Computed values

a Ge dangling bond (backed by three Ge) near the interface of HfO2 on Ge(001) (0.7 Å into the Ge from interface 2, the lower (001) face of Ge against HfO2, total charge 0, reaction: Ge-H + H2O → Ge-OH + H2) was studied in r²SCAN+rVV10 (remark: one path at one site in one model; may include a change elsewhere in the stack; not checked against measurements), where its forward barrier equals 1.38 eV, its reverse barrier equals 1.64 eV and its reaction energy (final less initial state) equals -0.26 eV.

Within optB88-vdW//rev-vdW-DF2, the bond scission of adsorbed Pt(CH3)2(CO)2 that gives Pt(CH2)(CH3)(CO)2* and H* on platinum (111) (remark: this method puts whole depositions too far uphill; a bond is so stretched that an adsorbate may be little more than its pieces; a ligand is bound by another atom than usual) is found to have a reaction energy (each species adsorbed separately) of -0.12 eV.

Within r²SCAN, nitrogen interstitial close to the SiO2/Si3N4 interface (1.3 Å into the amorphous Si3N4 from interface 1, bonded to 1 N + 1 Si at charge +1, bonded to 1 N + 2 Si at charge -1, Fermi level at the VBM of amorphous Si3N4, against N2 molecules) (remark: one site in one model; not checked against measurements) is found to have a formation energy (charge +1) of 2.36 eV, a formation energy (charge 0) of 2.41 eV and a formation energy (charge -1) of 4.44 eV.

the second intermediate in the aqueous cleavage of the Si-N bond of Si(NH2)(OH)2-N(SiH3)2 (a cluster model of silicon nitride) by two HF (3 further explicit waters, etchant at 1 mol/L, its parts already together, associative path; at this point: adduct) was studied in ωB97M-V/SMD//B3LYP-D4, where its Si-N Wiberg bond order (bond to the leaving group) equals 0.58, its intrinsic atomic orbital charge on the central Si equals 1.84 e and its intrinsic atomic orbital charge on the leaving N equals -1.33 e.

An ordered monolayer of the thiol C12H26S (R-SH → RS* + ½ H2, R = dodecyl) on unmodified copper (110) (5.58 molecules per nm², 1 per cell) was studied in optB88-vdW on rev-vdW-DF2 geometries (remark: this kind of calculation missed its lab check; without the metal adatoms that real thiolates bind; such changes were mostly too negative; noisy by about 0.05 eV; a thicker slab binds a little more weakly), where its change in work function on coating equals -0.70 eV.

A zinc-site vacancy paired with fluorine at the oxygen position in wurtzite ZnO (net spin 2 μB at charge +1 and 1 μB at charge 0) was studied in HSE06 (remark: such energies were too low in their lab check), where its vertical emission energy if radiative (electron capture at charge +1) equals 1.43 eV and its vertical photoionization energy (hole release from charge +1) equals 1.11 eV.

Within r²SCAN+rVV10, a wurtzite-phase Al0.67Sc0.33N(0001) layer between two molybdenum (110) contacts held at the same potential (8 cation planes thick, ordered alloy with zigzag chains of the rarer cation, at -1% biaxial strain, bcc Mo strained to fit the film, abrupt single-domain model, at the interface that the polarization points away from) (remark: not checked against measurements; the electrode is strained by up to 5.3%) is found to have an areal density of contacts from the film's N to the electrode's Mo of 19.7 per nm², a shortest length of contacts from the film's N to the electrode's Mo of 2.08 Å, a mean length of contacts from the film's N to the electrode's Mo of 2.34 Å, an areal density of contacts from the film's Al to the electrode's Mo of 16.0 per nm², a shortest length of contacts from the film's Al to the electrode's Mo of 2.63 Å and a mean length of contacts from the film's Al to the electrode's Mo of 3.00 Å.

the gas-phase protolysis Rh(Me-amd)(CO)2 + N2H4 → Rh(NH2NH)(CO)2 + HMe-amd (HMe-amd: N,N'-dimethylacetamidine, Me-amd: N,N'-dimethylacetamidinate) was studied in r²SCAN-D4//ωB97X-D3(BJ) (remark: the same calculation in ωB97M-V missed its lab check on transition metals' reaction enthalpies), where its reaction enthalpy at 298 K equals 31.3 kJ/mol.

Iron at the dysprosium position in cubic Dy2O3 (on the 8a site with 6 O neighbours at a mean 2.28 Å, with the pure elements as reservoirs) was studied in r²SCAN with HSE06 band edges (remark: the guest's 4f shell is frozen; not checked against measurements), where its formation energy with Fermi level in mid gap equals 6.36 eV and its most stable charge with Fermi level in mid gap equals 0.00 e.

Within PBEsol on HSE06 geometries, a boron-site vacancy paired with oxygen at the nitrogen position in hexagonal BN (at the measured lattice, charge 0, spin 1, about C2v symmetry, nucleus: B with 3 N at 1.44 to 1.45 Å, 3.7 Å from the atom with the most spin, mean of 2 alike, the lower in isotropic coupling's size of 2 such) is found to have an isotropic ¹¹B hyperfine coupling a of 4.79 MHz, an axial ¹¹B hyperfine coupling b (A∥ = a + 2b) of 0.84 MHz, a quadrupole coupling eQVzz/h of ¹¹B of 3.42 MHz and a net spin on the atom (in its Voronoi cell) of 0.009 electrons.

Si–O bond cleavage in Si(OH)3-OSiH3 (a cluster model of SiO2) by H3PO4 in aqueous solution (1 further explicit water, etchant at 1 mol/L, an alternative to the lowest path found, associative path) was studied in ωB97M-V/SMD//B3LYP-D4 (remark: this method missed its lab check), where its Gibbs energy barrier at 25 °C (largest rise from the reactants or any minimum reached first) equals 80.7 kJ/mol.

Within HSE06, wurtzite GaN with As on 4.17% of the anion sites (stress-free, Ga48N46As2 cell) (remark: not checked against measurements) is found to have a longitudinal sound speed along c at open circuit of 7.98 km/s.

Within r²SCAN ΔSCF on r²SCAN+rVV10 geometries, a C atom (in C7H9; bonded to H and 2 C; C-C 1.39 to 1.44 Å) of the adsorbed product of the step Ru(EtCp)2 → Ru(EtCp)* + EtCp* on (2×2)-O_fcc/Ir(111) at θ_O = 0.25 (coverage 0.98 per nm²) (remark: its lab check passed, but had no case like this; the product may have lower forms) is found to have a core-level C 1s binding energy (from the Fermi level, calibrated to one measured line) of 283.40 eV.

O_i in a-In-Zn-O (In:Zn = 1:5) (mean over sites, Fermi level at the conduction band minimum, against ½O2) was studied in r²SCAN (remark: a learned potential made the glass; not checked against measurements, and a related check on crystals missed), where its formation energy (charge -2) equals -0.53 eV.

An interstitial hydrogen atom paired with aluminum at the hafnium position in HfO2 [Pca2_1] (charge +1, spin 1/2, about C1 symmetry, nucleus: H with 1 O at 0.98 Å and 1 Hf at 2.45 Å, part of the defect, 3.33 Å from the atom with the most spin) was studied in HSE06 (remark: a lower, rearranged state exists; the electron may be partly the host's own), where its principal ¹H hyperfine value (smallest in size) equals -0.30 MHz, its principal ¹H hyperfine value (middle in size) equals -3.00 MHz and its principal ¹H hyperfine value (largest in size) equals 4.17 MHz.

Within r²SCAN+rVV10, the band of the bend of CH bonded to two C and Ru (mixed with the C-C stretch of CH bonded to two C and Ru; the 4th highest in wavenumber of 7 such; one mode per cell) at the reacting site after the step C5H5* → C5H4* + H* (earlier: Cp is adsorbed alone) on Ru(0001) (clean) (1.0 nm² cell) (remark: such values missed their lab check in r2SCAN+rVV10; the product may have lower forms) is found to have a harmonic wavenumber of 962 cm-1.

Within r²SCAN+rVV10, H2 on the bare (110) surface of rutile SnO2 (coverage 0.78 per nm², intact) (remark: at best metastable, as a reacted form is lower in r2SCAN+rVV10) is found to have a net Bader charge on the adsorbate of 0.03 e and a vacuum level shift on adsorption of -0.14 eV.

The reaction Si-Si + HCl → Si-Cl + H-Si of one molecule with one Si-Si bond in non-crystalline SiOₓ of composition x = 1.75 (Si40O70 cell) (at one 2.3 Å bond picked for a low product, with the attacked Si bonded to 3 O and 1 Si, and the leaving Si to 3 O and 1 Si at angles of 110°, 110° and 111° to the bond) was studied in r²SCAN on r²SCAN+rVV10 geometries (remark: the same calculation in r2SCAN+rVV10 missed its lab check on reaction energies; the glass is a bond-switching model), where its reaction energy (from the free gas and the empty glass, negative if favourable) equals -0.72 eV.

a tetragonal P4mm BaTiO3(001) ferroelectric capacitor with Cr(001) electrodes under short-circuit boundary conditions (16 cation planes thick, ending in TiO2 below and BaO above, bcc Cr strained to fit the film, abrupt single-domain model, polarized away from the top interface, planes counted from the interface that the polarization points away from) was studied in r²SCAN+rVV10 (remark: not checked against measurements), where its density of states at the Fermi level in cation plane 13 equals 0.0026 per eV per cation, its density of states at the Fermi level in cation plane 14 equals 0.19 per eV per cation, its density of states at the Fermi level in cation plane 15 equals 0.011 per eV per cation and its density of states at the Fermi level in cation plane 16 equals 0.40 per eV per cation.

Ga on Al's site near the interface of Al2O3 on Al0.25Ga0.75N(0001) (0.9 Å into the amorphous Al2O3 from interface 2, the N face, (000-1), of Al0.25Ga0.75N against Al2O3, at a site bonded to 1 N + 3 O) was studied in r²SCAN (remark: one site in one model; shallow levels aren't counted), where its stable charge across the gap of Al0.25Ga0.75N equals 0.00 e.

Sodium at the indium position in c-In2O3 (on the In site with 6 O neighbours at a mean 2.18 Å, net spin 1 μB at charge -1 and 0 μB at charge -2) was studied in HSE06 (remark: one charge is never the lowest (negative U)), where its mass-weighted displacement ΔQ between the charge states (-1/-2) equals 3.03 amu^½ Å and its largest displacement of an atom between the charge states (-1/-2) equals 0.17 Å.

One Ar atom in amorphous Y2O3 (at one cell's lowest site, centred 2.04 Å from the nearest atom of the undisturbed glass, closest contact Ar to O 2.91 Å, at rest) was studied in r²SCAN+rVV10 (remark: a learned potential made the glass; bonds of the glass change), where its Bader charge of Ar equals -0.05 e, its largest displacement of an atom of the glass equals 1.22 Å, its strain energy of the glass equals 0.26 eV and its strain energy that stays once the gas is removed equals 0.19 eV.

Within r²SCAN, V_O near the a-Al2O3/β-Ga2O3(-201) interface (5.0 Å into the amorphous Al2O3 from interface 1, at a site bonded to 3 Al) (remark: one site in one model; shallow levels aren't counted; a lower structure may be missing) is found to have a stable charge across the gap of β-Ga2O3 of 2 e.

Within DD-PBE0 on HSE06 geometries, Sc on Zr's site next to interstitial H in monoclinic ZrO2 [P21/c] (charge -1, spin 1/2, about C1 symmetry, nucleus: Zr with 7 O at 2.04 to 2.29 Å, 3.39 Å from the atom with the most spin) (remark: not checked against measurements; this charge is never the stable one) is found to have a quadrupole coupling eQVzz/h of ⁹¹Zr of -20.8 MHz.